First-principles data

Formula & Functional & Most stable charge state for EF at midgap [e] & Largest stable q (signed) [e] & Most negative stable charge state [e] \\
\hline
in-layer Mn interstitial defect in free-standing ML 2H-WSe2 & HSE06 hybrid DFT & 0.00 & 1 & -1 \\